DFT results

At the rev-vdW-DF2 level, the band of the rock of NH2 bonded to two Ru (one mode per cell) at the reacting site before the step NH2* → NH* + H* (earlier: NH2 is adsorbed alone) on clean Ru(0001) (1.0 nm² cell) (remark: such values missed their lab check in r2SCAN+rVV10) shows an ω<sub>harm</sub> of 633 1/cm.

According to DFT-PBEsol, the band of the Si-O stretch of OH bonded to Si (mixed with the Si-O stretch of O bonded to Hf and Si; 2 modes per cell) at the reacting site after the step O-H* + O-Hf(C5H5)(NMe2)2* → (O)2Hf(C5H5)(NMe2)* + HNMe2 (earlier: HfCp(NMe2)3 binds at O-H and loses NMe2 as HNMe2) on amorphous SiO<sub>2</sub> with a surface OH density of 4.1 nm⁻² (1.5 nm² cell) (remark: such values missed their lab check in r2SCAN+rVV10; one small patch, and a learned potential made the glass; the product may have lower forms) has an intensity-weighted mean harmonic frequency of 956 1/cm.

According to r2SCAN+rVV10, the band of the Hf-Cl stretch of Cl bonded to Hf (2 modes per cell) at the reacting site after the step O-HfCl3* + H2O → O-HfCl2(OH)* + HCl (earlier: HfCl4 binds at O-H and loses Cl as HCl) on hydroxylated (-111) face of monoclinic-phase HfO<sub>2</sub> with singly coordinated OH at 2.3 nm⁻² and bridging OH at 2.3 nm⁻² (1.3 nm² cell) (remark: such values missed their lab check in r2SCAN+rVV10; the product may have lower forms; less sure, as it couples to atoms that were held) has an intensity-weighted mean harmonic frequency of 359 1/cm and a harmonic wavenumber with deuterium substituted for hydrogen of 353 1/cm.

According to DFT-PBEsol, the band of the antisymmetric C-H stretch of CH3 bonded to Al and Mo (one mode per cell) at the reacting site after the step AlMe3 → AlMe2* + Me* on clean Mo(110) (1.1 nm² cell) (remark: such values missed their lab check in r2SCAN+rVV10; the product may have lower forms) has an ω<sub>harm</sub> of 3023 1/cm.

At the r2SCAN+rVV10 level, the band of the antisymmetric Co-C stretch of CH bonded to two C and Co (2 modes per cell) at the reacting site after the step CoCp(CO)2 → Co(C5H5)(CO)* + CO* on clean Ir(111) (1.0 nm² cell) (remark: such values missed their lab check in r2SCAN+rVV10; the product may have lower forms) shows an intensity-weighted mean harmonic frequency of 359 1/cm and a harmonic wavenumber with deuterium substituted for hydrogen of 340 1/cm.

At the rev-vdW-DF2 level, the band of the rock of CH3 bonded to C (mixed with the rock of CH2 bonded to two C; twist of CH2 bonded to two C; one mode per cell) at the reacting site after the step Si-H* + Ru(EtCp)(dmpd) → Si-Ru(EtCp)* + Hdmpd (dmpd = 2,4-dimethylpentadienyl) on H-terminated Si(100)-(2×1) (one H per dimer atom) (1.2 nm² cell) (remark: the product may have lower forms) shows an ω<sub>harm</sub> of 1057 1/cm.

According to DFT-r2SCAN, carbon at the arsenic position complexed with selenium at the arsenic position in gallium arsenide (charge 0, Cs symmetry, local vibrational mode: the 2nd highest of 3) has a harmonic vibrational wavenumber of 566 1/cm, a harmonic vibrational frequency (64-site supercell, single k-point) of 574 1/cm and a harmonic vibrational wavenumber after ¹²C → ¹³C isotopic substitution of the defect's C of 545 1/cm.

At the PBEsol at r2SCAN's lattice level, carbon at the nitrogen position complexed with a vacant nitrogen site in cubic boron nitride (charge +1, Cs symmetry, local vibrational mode: the only one, mainly a stretch of B-C) (remark: may lie within the host's longitudinal optical band) shows a harmonic vibrational wavenumber of 1331 1/cm.

According to DFT-r2SCAN, hydrogen at an interstitial site complexed with hydrogen at an interstitial site in wurtzite beryllium oxide (charge 0, C3v symmetry, local vibrational mode: the highest of 3, mainly a stretch of H-H) has a harmonic vibrational wavenumber of 4849 1/cm and a harmonic LVM frequency ω after D substitution of both H atoms in the defect of 3431 1/cm.

According to HSE06 at r2SCAN's lattice, B on Ga's site next to Li on Ga's site in wurtzite GaN (P63mc) (charge -1, C1 symmetry, local vibrational mode: the highest of 9) (remark: may lie within the host's longitudinal optical band) has a harmonic vibrational wavenumber of 806 1/cm.

According to HSE06 at r2SCAN's lattice, silicon at the indium position complexed with a vacant phosphorus site in indium phosphide (charge +1, Cs symmetry, local vibrational mode: the 2nd highest of 5) has a harmonic vibrational frequency (64-site supercell, single k-point) of 440 1/cm.

At the r2SCAN+rVV10 level, the band of the Si-N stretch of NH2 bonded to Hf and Si (mixed with the wag of NH2 bonded to Si; 2 modes per cell) at the reacting site after the step N-H* + Hf(NMe2)4 → N-Hf(NMe2)3* + HNMe2 on β-Si3N4(10-10) with 4.5 NH2 and 4.5 NH per nm² (1.3 nm² cell) (remark: such values missed their lab check in r2SCAN+rVV10; the product may have lower forms) shows an intensity-weighted mean harmonic frequency of 757 1/cm.